Computed values

CCSD(T)//ωB97X-D3(BJ) run on protonolysis reaction In(OH)Cl₂(g) + H₂O(g) → In(OH)₂Cl(g) + HCl(g) finished: ΔH_rxn at 298 K = 77.0 kJ/mol
r²SCAN-D4//ωB97X-D3(BJ) run on InF₃ + SiHCl → In(SiHClF)F₂ (insertion, gas phase) finished: ΔH_rxn at 298 K = -343.5 kJ/mol
PBE0-D3(BJ)//ωB97X-D3(BJ) run on gas-phase protolysis Ru(CH3)Cp(CO)2 + CH3OH → Ru(CH3O)(CH3)(CO)2 + CpH (remark: the same calculation in ωB97M-V missed its lab check on transition metals' reaction enthalpies) finished: ΔH_rxn at 298 K = 168.4 kJ/mol
PW6B95-D3(BJ)//ωB97X-D3(BJ) run on the gas-phase ligand exchange Sc(N(CH3)2)3 + Zn(C2H5)2 → Sc(N(CH3)2)2(C2H5) + Zn(N(CH3)2)(C2H5) (remark: not checked against measurements) finished: ΔH_rxn at 298 K = 75.7 kJ/mol
r²SCAN-D4//ωB97X-D3(BJ) run on the gas-phase ligand exchange MoHCl3 + BH3 → MoH2Cl2 + BH2Cl (remark: not checked against measurements) finished: ΔH_rxn at 298 K = 45.6 kJ/mol
r²SCAN-D4//ωB97X-D3(BJ) run on homogeneous gas reaction in which AlH(C₂H₅)₂ and SiH₄ swap ligands to yield AlH₂(C₂H₅) and SiH₃CH₂CH₃ (remark: not checked against measurements) finished: ΔH_rxn at 298 K = -1.9 kJ/mol
PBE0-D3(BJ)//ωB97X-D3(BJ) run on homogeneous gas reaction in which SnHCl and BH₃ swap ligands to yield SnH₂ and BH₂Cl (remark: not checked against measurements) finished: ΔH_rxn at 298 K = 34.0 kJ/mol
ωB97M-V//ωB97X-D3(BJ) run on Al(CH₃)₂Cl + SiHCl → Al(SiHClCH₃)(CH₃)Cl (insertion, gas phase) finished: ΔH_rxn at 298 K = -175.1 kJ/mol, Gibbs free energy of the products relative to the reactants at 100 °C and 1 bar = -115.2 kJ/mol, Gibbs free energy of the products relative to the reactants at 200 °C and 1 bar = -98.6 kJ/mol, Gibbs free energy of the products relative to the reactants at 300 °C and 1 bar = -82.1 kJ/mol, Gibbs free energy of the products relative to the reactants at 400 °C and 1 bar = -65.6 kJ/mol